First-principles data

Cd2PbSSe2 (space group Cm, no. 8) / PET-OMat-S+D3(BJ) (machine-learned potential) / volume: 30.7 Å3/atom
Pb3CdSe2Te2 (space group R-3m) / DFT (r2SCAN) / length of lattice vector a: 4.405 Å / cell length c: 43.20 Å / theoretical density: 7.872 g/cm^3 / average nearest-neighbor distance: 3.084 Å / shortest Pb–neighbor distance in the first coordination shell: 3.098 Å / longest Pb–neighbour distance in the first coordination sphere: 3.225 Å